r²SCAN gives Ti at a (10-13)[1-210] STGB in hcp Ru (substituting for Ru, 2.25 solute atoms per nm²) a shortest Ti–Ru interatomic distance of 2.70 angstrom, a net atomic charge of the Ti solute from Bader analysis of 1.48 e and a dilation normal to the GB plane relative to the clean GB of 0.03 angstrom.